Calculated properties

Task: estimate the r2SCAN on HSE06 geometries result for the (Va_{O}–Nb_{Hf}) defect complex in m-HfO2 (charge -1, spin 1, on the O site with 4 Hf at a mean 2.20 Å, about C1 symmetry, nucleus: O with 3 Hf at 2.14 to 2.17 Å and 1 Nb at 2.24 Å, 2.24 Å from the atom with the most spin) (remark: in a test radical the isotropic part was over 25% off the all-electron value).
Answer: ¹⁷O isotropic hyperfine coupling constant -2.14 MHz and electron–nuclear dipolar coupling constant T for ¹⁷O (A∥ = A_iso + 2T) 1.78 MHz